Mn3Al2B2 (space group Cmmm), (100) surface, 4.3 Å film
functional: r2SCAN
specific surface energy: 2.29 J m⁻²

MgPdRhSc(110) surface (space group F-43m), 8.9 Å film
functional: HSE06
remark: doubtful: it includes the strain energy of another functional's geometry
specific surface energy: 1.44 J m⁻²

CuPt2Zn(100) surface (space group I4/mmm), 7.9 Å film
functional: HSE06
remark: doubtful: it includes the strain energy of another functional's geometry
specific surface energy: 1.76 J m⁻²

Zr4N5 (space group C2/m), (001) surface, 13.6 Å film
functional: r2SCAN
specific surface energy: 1.42 J m⁻²

CdCl6InRb(11-20) surface (space group P312), 10.0 Å film
functional: N12
remark: doubtful: it includes the strain energy of another functional's geometry
specific surface energy: 0.10 J m⁻²

NbNiSi(001) surface (space group Pnma), 3.5 Å film
functional: PBEsol
specific surface energy: 2.66 J m⁻²

GaPdRhZn(110) surface (space group P4mm), 6.4 Å film
functional: HSE06
remark: doubtful: it includes the strain energy of another functional's geometry
specific surface energy: 1.39 J m⁻²

MoPd5(010) surface (space group Cmmm), 17.4 Å film
functional: HSE06
remark: doubtful: it includes the strain energy of another functional's geometry
specific surface energy: 1.31 J m⁻²

Rh2Pt (space group Pnma), (100) surface, 5.4 Å film
functional: HSE12s
remark: doubtful: it includes the strain energy of another functional's geometry
specific surface energy: 2.58 J m⁻²

Ag2Al6Ga(100) surface (space group C2/m), 8.5 Å film
functional: PBEsol
specific surface energy: 1.07 J m⁻²

CsHSe(110) surface (space group P21/m), 10.8 Å film
functional: N12-SX
remark: doubtful: it includes the strain energy of another functional's geometry
specific surface energy: 0.07 J m⁻²

MoTa3W2(11-20) surface (space group P3m1), 6.8 Å film
functional: PBEsol
specific surface energy: 3.10 J m⁻²